First-principles data

Task: estimate the PBEsol on HSE06 geometries result for the (O(N)–Zn(Al)) defect complex in wurtzite AlN (charge +1, spin 1/2, about Cs symmetry, nucleus: Zn with 3 N at 1.92 to 2.13 Å and 1 O at 2.15 Å, part of the defect, 2.13 Å from the atom with the most spin).
Answer: C_Q(⁶⁷Zn) -38.1 MHz and spin density integrated over the atom's Voronoi cell 0.060 electrons

Q: What does DD-PBE0 on HSE06 geometries give for Rh(Ga) in ZnGaInO4 (P2/m, No. 10) (Ga and Zn ordered in rows, charge -1, spin 1/2, about Cs symmetry, nucleus: Zn with 4 O at 1.95 to 1.99 Å, 3.14 Å from the atom with the most spin, mean of 2 alike) (remark: the sign means little, as η is near 1)?
A: The C_Q(⁶⁷Zn) is 7.57 MHz.

Task: estimate the PBEsol on HSE06 geometries result for the (Cu(Zn)–Li(Zn)) defect complex in wurtzite ZnO (charge -1, spin 1/2, about Cs symmetry, nucleus: Zn with 4 O at 1.95 to 1.98 Å, 3.25 Å from the atom with the most spin).
Answer: C_Q(⁶⁷Zn) -1.10 MHz and spin density integrated over the atom's Voronoi cell 0.004 electrons

Q: What does r²SCAN on HSE06 geometries give for the (C(Al)–Zn(Al)) defect complex in α-Al2O3 (charge +1, spin 1/2, about C1 symmetry, nucleus: Zn with 5 O at 1.93 to 2.14 Å, part of the defect, 1.94 Å from the atom with the most spin)?
A: The C_Q(⁶⁷Zn) is 19.9 MHz and the spin density integrated over the atom's Voronoi cell is 0.042 electrons.

Task: estimate the HSE06 result for Zn(Hf) in ZrHfO4 (Pc, No. 7) (polar orthorhombic phase, Hf and Zr in alternate (001) planes, charge -1, spin 1/2, about C1 symmetry, nucleus: Zn with 6 O at 2.09 to 2.26 Å, part of the defect, 2.09 Å from the atom with the most spin) (remark: this charge is never the stable one; the sign means little, as η is near 1).
Answer: C_Q(⁶⁷Zn) -10.0 MHz and asymmetry of the EFG tensor 0.93

Q: What does HSE06 give for the (Nb(Sn)–Zn(Sn)) defect complex in tetragonal rutile SnO2 (charge +1, spin 1, about C1 symmetry, nucleus: Zn with 4 O at 1.93 to 2.22 Å, part of the defect, 2.32 Å from the atom with the most spin)?
A: The C_Q(⁶⁷Zn) is 24.3 MHz, the asymmetry of the EFG tensor is 0.41, the spin density integrated over the atom's Voronoi cell is -0.004 electrons, the integrated s spin density inside the atomic PAW sphere is -0.003 electrons, the atomic p spin population ρ_p (PAW sphere) is -0.005 electrons and the N_d↑ − N_d↓ in the atom's PAW sphere is 0.006 electrons.